Calculated properties

Compound, Case, Functional, Shortest bond from adsorbate Cl to surface Si [Å]
atomic Cl adsorbed on Ni/Si-terminated NiSi(111) precovered with 1.9 (EtCp) per nm², surface cell area 1.54 nm², rev-vdW-DF2, 2.13